Computed values

## α-cristobalite SiO₂(101) with 4.9 single Si-OH groups per nm², reaction O-SiHCl2* + NH3 → O-SiHCl(NH2)* + HCl (co-reactant's ligand exchange; following O-H* + SiHCl3 → O-SiHCl2* + HCl; the grafted Si is bonded to one O of the surface), 1.63 nm² cell
transition-state theory on HSE06-D3(BJ)//r2SCAN+rVV10 results
remark: r2SCAN+rVV10 missed its lab check on barriers; the products lie above the transition state
log10 of the rate of crossing the barrier in s⁻¹ (from the gas at 1 Torr, per free site, 100 °C): 2.6
log10 of the rate of crossing the barrier in s⁻¹ (from the gas at 1 Torr, per free site, 200 °C): 2.2
log10 of the rate of crossing the barrier in s⁻¹ (from the gas at 1 Torr, per free site, 300 °C): 2.0
log10 of the rate of crossing the barrier in s⁻¹ (from the gas at 1 Torr, per free site, 400 °C): 1.8
log10 of the rate constant of crossing the barrier in s⁻¹ (from the adsorbed state, 100 °C): 5.8
log10 of the rate constant of crossing the barrier in s⁻¹ (from the adsorbed state, 200 °C): 7.1

## aqueous cleavage of the Si-O bond of Si-OH at a corner of the cube Si8O12, whose other corners bear H (a cluster model of SiO2) by HF2⁻, 3 further explicit waters, etchant at 1 mol/L, associative path
ωB97M-V/SMD//B3LYP-D4 results
remark: this method missed its lab check; the change with temperature is unreliable
Gibbs energy barrier at 80 °C (largest rise from the reactants or any minimum reached first): 64.9 kJ/mol
log10 of the Eyring rate per bond in s⁻¹ (80 °C, 1 mol/L of etchant): 3.3

## gaseous TaCl2(OEt), name: dichloro(ethoxo)tantalum
ωB97M-V//ωB97X-D3(BJ) results
remark: not checked against measurements
anion vertical detachment energy: 1.13 eV

## Ti:ZrO₂ in the antipolar Pbca phase, 6.25 cation% Ti, clamped to the polar phase's (111) plane at -2% biaxial strain, in its own lowest orientation, one quasi-random Zr30Ti2O64 cell
DFT-PBEsol results
remark: not checked against measurements
shortest edge of the pseudocubic cell: 4.972 Å
middle edge of the pseudocubic cell: 5.024 Å
longest edge of the pseudocubic cell: 5.198 Å

## gaseous PbCl, name: lead monochloride
CCSD(T)//ωB97X-D3(BJ) results
remark: not checked against measurements
vertical ionization energy: 7.48 eV
adiabatic ionization energy: 7.41 eV
vertical electron affinity: 1.09 eV
adiabatic electron affinity: 1.24 eV
anion vertical detachment energy: 1.32 eV

## SiH3(NMe2) adsorbed on Ge(100)-(2×1), with one Cl on each dimer atom, coverage 0.78 per nm², intact
RPBE-D3//r2SCAN+rVV10 results
remark: not checked against measurements; at best metastable, as a reacted form is lower in r2SCAN+rVV10
adsorption energy (negative if bound): -0.32 eV

## clean C54-TiSi₂(001), Br atom (bonded to Ti of the surface) of reacted HBr (split into Br (on Ti) and H (on Si and Ti)), coverage 0.64 per nm²
PBEsol ΔSCF on r2SCAN+rVV10 geometries results
remark: its lab check passed, but had no case like this; the thin slab distorts; the surface is metastable, as it has a lower form; other products may be lower
core-level Br 3d5/2 binding energy (from the Fermi level, calibrated to one measured line): 68.56 eV

## germanium vacancy close to the interface between SiO₂ and Si₀.₇₅Ge₀.₂₅(001) strained to the Si lattice constant, 2.1 Å into the Si0.75Ge0.25 from interface 1, at a site bonded to 1 Ge + 3 Si
DFT-HSE06 results
remark: one site in one model; the defect moves or rebonds away from this site; includes a wider rearrangement of the stack; a lower state of another sort isn't counted; this method missed its lab check
effective correlation energy U (charge 0): 1.04 eV
effective correlation energy U (charge -1): -0.06 eV